Calculated properties

- SiC (P63mc), 4H polytype, in biaxial tension in (0001), equal strains in the plane, free along its normal: r2SCAN meta-GGA length of the most stretched Si–C bond at 10% biaxial strain 2.044 angstrom, length of the most stretched Si–C bond at 12% biaxial strain 2.077 angstrom, length of the most stretched Si–C bond at 14% biaxial strain 2.111 angstrom, length of the most stretched Si–C bond at 16% biaxial strain 2.145 angstrom, length of the most stretched Si–C bond at 18% biaxial strain 2.180 angstrom, length of the most stretched Si–C bond at 20% biaxial strain 2.215 angstrom